First-principles data

Within MACE-MPA-0 (machine-learned potential), a (101̄0)-oriented surface of LiCd (R3̄m) (5.2 Å thick) is found to have a surface energy of 0.55 J/m2.
A (010)-oriented surface of Hf₂ZrWC₄ (C2/m) (4.8 Å thick) was studied in r²SCAN (remark: doubtful: it includes the strain energy of another functional's geometry), where its surface energy equals 3.41 J/m2.
Within LDA, a (110)-oriented surface of CoAgAl₂ (P4/mmm) (8.1 Å thick) (remark: doubtful: it includes the strain energy of another functional's geometry) is found to have a surface energy of 1.70 J/m2.
A (010)-oriented surface of AlTaN₂O (Cc) (9.2 Å thick) was studied in GGA-PBE, where its surface energy equals 1.54 J/m2.
The (11-20) surface of LiGaSe2 (R3m) (4.1 Å film) was studied in LDA (remark: doubtful: it includes the strain energy of another functional's geometry), where its surface energy equals 0.30 J/m2.
A (112̄0)-oriented surface of NiCuAl₃ (P3m1) (4.1 Å thick) was studied in MACE-MPA-0 (machine-learned potential), where its surface energy equals 1.31 J/m2.
Within PET-OMAD-S (machine-learned potential), a (110)-oriented surface of half-Heusler LuAuSn (7.1 Å thick) is found to have a surface energy of 1.24 J/m2.
The (100) surface of Ni2GeSi (Pmn21) (6.7 Å film) was studied in GGA-PBE (remark: doubtful: it includes the strain energy of another functional's geometry), where its surface energy equals 1.63 J/m2.
A (100)-oriented surface of Ti₂SiGe (C2/m) (4.3 Å thick) was studied in GGA-PBE (remark: doubtful: it includes the strain energy of another functional's geometry), where its surface energy equals 0.89 J/m2.
Within GGA-PBEsol, a (110)-oriented surface of cesium lithium chromate (F4̄3m) (14.5 Å thick) (remark: doubtful: it includes the strain energy of another functional's geometry) is found to have a surface energy of 0.30 J/m2.
A (112̄0)-oriented surface of EuGe2-type barium disilicide (12.2 Å thick) was studied in LDA (remark: doubtful: it includes the strain energy of another functional's geometry), where its surface energy equals 0.73 J/m2.
A (010)-oriented surface of PtPd₂Hg (C2/m) (5.8 Å thick) was studied in GGA-PBE, where its surface energy equals 1.26 J/m2.
A (010)-oriented surface of orthorhombic TiNiSi (Pnma) (5.4 Å thick) was studied in GGA-PBEsol, where its surface energy equals 2.81 J/m2.
The (11-20) surface of TaNbC2 (P-6m2) (9.3 Å film) was studied in MACE-MPA-0 (machine-learned potential), where its surface energy equals 2.70 J/m2.
The (110) surface of TiTaSi4 (F222) (4.1 Å film) was studied in GGA-PBEsol, where its surface energy equals 2.20 J/m2.
A (010)-oriented surface of Hf₄ZrN₅ (Immm) (6.8 Å thick) was studied in r²SCAN, where its surface energy equals 1.65 J/m2.
The (100) surface of TaMoGe2Si2 (C2/m) (12.2 Å film) was studied in GGA-PBE (remark: doubtful: it includes the strain energy of another functional's geometry), where its surface energy equals 1.70 J/m2.
A (111)-oriented surface of L12 ScPt₃ (Pm3̄m) (6.9 Å thick) was studied in AM05 (remark: doubtful: it includes the strain energy of another functional's geometry), where its surface energy equals 2.23 J/m2.
Within GGA-PBE, a (010)-oriented surface of TaWMo (Fmm2) (6.8 Å thick) (remark: doubtful: it includes the strain energy of another functional's geometry) is found to have a surface energy of 2.92 J/m2.
Within MACE-MPA-0+D3(BJ) (machine-learned potential), a (112̄0)-oriented surface of YScAl₂N₄ (R3̄m) (4.7 Å thick) is found to have a surface energy of 2.77 J/m2.
Within SevenNet-0 (machine-learned potential), a (110)-oriented surface of Ba₂AgSb (Fm3̄m) (11.6 Å thick) is found to have a surface energy of 0.28 J/m2.
The (001) surface of CrSi (P213) (6.8 Å film) was studied in SevenNet-0 (machine-learned potential), where its surface energy equals 1.89 J/m2.
A (112̄0)-oriented surface of LiPd (P6̄m2) (9.6 Å thick) was studied in GGA-PBEsol, where its surface energy equals 1.33 J/m2.
The (100) surface of Ca2As (I4/mmm) (4.6 Å film) was studied in GGA-PBE, where its surface energy equals 0.41 J/m2.